crystal & case & functional & remark & shortest edge of the pseudocubic cell [Å] & middle edge of the pseudocubic cell [Å] & longest edge of the pseudocubic cell [Å] \\
\hline
Ga/Ta co-doped tetragonal Hf0.5Zr0.5O2 (P42/nmc) with 6.25% Ga and 6.25% Ta on the cation sites & stress-free, one quasi-random Hf14Zr14Ga2Ta2O64 cell & r2SCAN+rVV10 & not checked against measurements & 5.047 & 5.055 & 5.219 \\